Calculated properties

Calculations on the V-Pt compound VPt$_{3}$ (Pm-3m, #221) (ε$_{biax}$ = -1.5% in the (111) plane, all other strains zero) with PBE yield a ⟨d$_{NN}$⟩ of 2.728 Å, a shortest Pt–X distance (X in the first shell) of 2.728 Å and a maximum first-shell bond length around platinum of 2.756 Å.
With PBE, we obtain for ZrMoN2 (P-6m2) (-1% uniaxial strain along [1-100]) an average Poisson strain of 0.317 %.